Computed values

LiBH4 (P42/nmc)
functional: HSE06 hybrid DFT
calculated band gap: 7.09 eV

MoP3S2 (P-3m1)
functional: r2SCAN+rVV10
volume per atom: 19.6 Å3/atom

NaCu3Se2 (#13)
functional: HSE06 hybrid DFT
calculated band gap: 1.22 eV

CsGd(SO4)2 (#155)
functional: r2SCAN meta-GGA
calculated band gap: 4.44 eV

HP-Bi2O3, compare: structure
functional: RPBE against the same structure
DFT-RPBE total energy minus that of the lower structure reported for this attempt: 46 meV atom⁻¹

CrAsO3 (#182)
functional: r2SCAN+rVV10
shear modulus of elasticity: 31 GPa
elastic modulus (E): 77 GPa

Ta3Ir (Pm-3n)
functional: r2SCAN meta-GGA
magnetic moment per atom: 0.00 μ_B/atom

MoSI (#216)
functional: r2SCAN with spin-orbit coupling
split-off energy Δ_0 at the VBM in r²SCAN: 0.020 eV
VBM spin splitting (r2SCAN): 0.000 meV
r²SCAN spin-splitting energy ΔE at the CBM: 0.000 meV
r2SCAN Rashba coefficient α_R at the CBM: 0.04 eV Å
ΔE_valley (VBM, r2SCAN): 0.000 meV